DFT results

RbTlRhF6 (P312, no. 149) / r2SCAN / volume: 20 Å³/atom
Rb3U2NpS6 (C2/m, no. 12) / r2SCAN+rVV10 / volume: 28 Å³/atom